Simulation summary

| formula | system | method | remark | result |
|---|---|---|---|---|
| Co(CO)2(NO)(ads) → Co(CO)2(ads) + NO(ads) on CoSi2(111) with Si termination | - | harmonic transition-state theory on RPBE//rev-vdW-DF2 | only an estimate, as no saddle converged; a reactant or product has no intact minimum | log₁₀(k_−1/s⁻¹), reverse step, per site with θ = 1 for each reacting adsorbate, T = 300 °C 4.4 |
| reaction Ir(cod)(Cp)* → Ir(cod)* + (Cp)* on Ir(211) | cod: 1,5-cyclooctadiene | RPBE//rev-vdW-DF2 | this method puts whole depositions too far uphill | ΔE_r (each adsorbed species calculated separately) -3.33 eV |